DFT results

compound; system; method; remark; ground-state QTAIM charge of Al [e]; final-state Bader charge of Al, including the core-hole charge [e]; Bader electrons gained by the adsorbate upon core-hole creation (overestimates the charge transfer)
bare β-Si3N4(0001); Al atom (bonded to 2 C and Cl, and to N of the surface) of intact adsorbed AlMe2Cl, coverage 0.67 per nm²; r2SCAN on r2SCAN+rVV10 geometries; "the surface is metastable, as it has a lower form; at best metastable, as a reacted form is lower"; 2.32; 2.40; 0.33